First-principles data

Compound	Symmetry	Case	Method	a [angstrom]	Mean dopant-site bond length (CN = 6) [angstrom]	Relative variation of the volume per atom [%]
pyrite-type O2Sn	Pa-3	Be incorporated on the Sn sublattice, 1 in every 16 substituted	r²SCAN	5.094	2.164	-0.411